rSCAN gives Ba3Al2TiO8 (Cm) (remark: doubtful) an electron effective mass of 4.02 m_e.
r²SCAN predicts that KTiO3 (P4mm) has a formation energy of -2.45 eV/atom.
r2SCAN+rVV10 gives Li2TiWO6 (P4/m) (remark: doubtful: it includes the strain energy of another functional's geometry) a formation energy of -2.61 eV/atom.
PW91 predicts that RbPbBr3 (Pm-3m) (at 2 GPa) has a bulk modulus of 28 GPa.